At the DFT (PBEsol) level, HfNbC2 (P4/mmm) shows a density of states within about 0.2 eV of the Fermi energy of 0.298 states/eV per atom, an average v_F of 7.011 10⁵ m/s, an arithmetic mean of the Voigt and Reuss shear moduli of 210.9 GPa, an aggregate Young's modulus Y (VRH) of 508.3 GPa, an elastic stiffness c11 of 552.9 GPa and an elastic stiffness c12 of 192.8 GPa.
At the hybrid DFT (HSE06) level, Sr2HfZrO6 (#87) shows a calculated electronic band gap of 5.50 eV.